| compound | space group | system | theory | remark | result |
|---|---|---|---|---|---|
| reaction Ru(EtCp)(dmpd)* + H* → Ru(dmpd)* + EtCpH* on Ru(10-15) | - | EtCpH: 1-ethylcyclopentadiene, dmpd: 2,4-dimethylpentadienyl | harmonic transition-state theory on r²SCAN+rVV10//rev-vdW-DF2 | the same calculation in rev-vdW-DF2 missed its lab check on barriers; the path may rise further; the barrier may be far too high, as the path may not begin at the reactant's lowest pose; only an estimate, as no saddle converged | log10 of the forward rate constant in s⁻¹ (200 °C, per site at unit coverages) -6.8; log10 of the forward rate constant in s⁻¹ (300 °C, per site at unit coverages) -3.3; log10 of the forward rate constant in s⁻¹ (400 °C, per site at unit coverages) -0.9; log10 of the backward rate constant in s⁻¹ (300 °C, per site at unit coverages) -15.0 |
| amorphous-phase InGaZnO₄ | - | In atom (neighbours O at 2.09, 2.17, 2.25, 2.26 and 2.50 Å; nearest metal Zn at 3.22 Å; 2.15 Å from the defect) with the most spin in its sphere at an O vacancy holding one H (charge 0; as H on metal; the missing O was bonded to 2 In, 1 Ga and 1 Zn; nearest metals In at 1.9 Å, In at 2.1 Å, Zn at 2.2 Å, Ga at 3.3 Å and Ga at 3.4 Å) | HSE06 on r²SCAN geometries | not checked against measurements; a learned potential made the glass; it may ionize in a larger cell; this method's Ga and In couplings were 30 to 70% too small in two measured radicals; the isotropic part lacks core polarization; this form is never the stable one in HSE06 | isotropic ¹¹⁵In hyperfine coupling 3836 MHz; principal ¹¹⁵In hyperfine value (smallest in size) 3752 MHz; principal ¹¹⁵In hyperfine value (middle in size) 3753 MHz; principal ¹¹⁵In hyperfine value (largest in size) 4004 MHz |
| *Al(C₂H₅)₃ decomposition to *Al(C₂H₅)₂ + *C₂H₅ over the Al-terminated (110) facet of Al₃Ti already covered by 6.4 I adatoms per nm² | - | 1.4 nm² cell | harmonic transition-state theory on optB88-vdW//rev-vdW-DF2 | the same calculation in rev-vdW-DF2 missed its lab check on clean surfaces' barriers; the barrier may be too high, as the path starts above the reactants' lowest state; may be too fast, as any rise to the separated fragments isn't counted | log10 of the forward rate constant in s⁻¹ (200 °C) -12.3; log10 of the forward rate constant in s⁻¹ (300 °C) -8.3; log10 of the forward rate constant in s⁻¹ (400 °C) -5.5; log10 of the reaction probability per collision from the gas (300 °C, if the layer doesn't block it) -18.6 |
| a-SiO₂ surface at a coverage of 4.1 OH/nm² | - | band of the antisymmetric C-H stretch of CH2 bonded to two C (mixed with the antisymmetric C-H stretch of CH2 bonded to C and Si; one mode per cell) at the reacting site after the step O-H* + Si(nPr)(OMe)3 → O-Si(nPr)(OMe)2* + MeOH, 1.5 nm² cell | PBEsol | such values missed their lab check in r2SCAN+rVV10; one small patch, and a learned potential made the glass; the product may have lower forms | harmonic wavenumber 2988 cm-1 |
| monoclinic HfO2 | P21/c | Pd on Hf's site, charge -2 | r2SCAN | such values missed their lab check | initial-state O 1s binding-energy shift from the perfect crystal (mean over 3 atoms 2.0 Å from the defect's centre) -0.23 eV; initial-state O 1s binding-energy shift from the perfect crystal (one atom 2.1 Å from the defect's centre) 0.03 eV; initial-state O 1s binding-energy shift from the perfect crystal (one atom 3.0 Å from the defect's centre, the lower in value of 2 sorts there) -1.07 eV; initial-state O 1s binding-energy shift from the perfect crystal (one atom 3.0 Å from the defect's centre, the higher in value of 2 sorts there) -0.96 eV; initial-state O 1s binding-energy shift from the perfect crystal (one atom 3.1 Å from the defect's centre, the lower in value of 2 sorts there) -1.15 eV; initial-state O 1s binding-energy shift from the perfect crystal (one atom 3.1 Å from the defect's centre, the higher in value of 2 sorts there) -0.30 eV |
| Si(100)-(2×1):F with one F per dimer atom | - | etch step (*Si)2(*SiF)SiF + F2(g) → (*Si)(*SiF)SiF2 + *SiF (F2 breaking the Si-Si back bond; biaxially strained by +2%), 1.23 nm² cell | HSE06-D3(BJ)//r²SCAN+rVV10 | not checked against measurements | reaction energy (from the separated reactants to the product) -7.04 eV |
| amorphous In-Ga-Zn-O (In:Ga:Zn = 2:3:1) | - | Ga atom (neighbours O at 1.89, 1.89, 1.93, 2.00 and 2.11 Å; nearest metal Ga at 2.99 Å; 2.66 Å from the defect) at interstitial H (charge 0; as H on metal; nearest metals Zn at 1.8 Å, Ga at 2.6 Å, Ga at 2.7 Å, Ga at 2.9 Å and Zn at 3.1 Å) | HSE06 on r²SCAN geometries | a learned potential made the glass; this method's Ga and In couplings were 30 to 70% too small in two measured radicals; the isotropic part lacks core polarization; this form is never the stable one in HSE06 | isotropic ⁶⁹Ga hyperfine coupling -26.7 MHz; principal ⁶⁹Ga hyperfine value (smallest in size) -26.0 MHz; principal ⁶⁹Ga hyperfine value (middle in size) -26.8 MHz; principal ⁶⁹Ga hyperfine value (largest in size) -27.2 MHz |
| transition state of the gas-phase abstraction Ir(acac)(cod) + H → Ir(cyclo[CH2CH2CHCHCH2CHCHCH])(acac) + H2 | - | doublet path; acac: acetylacetonate, cod: 1,5-cyclooctadiene | ωB97X-D3(BJ) | - | C-H distance (breaking bond) 1.30 Å; C-H Mayer bond order (breaking bond) 0.54; H-H distance (forming bond) 1.00 Å; H-H Mayer bond order (forming bond) 0.43 |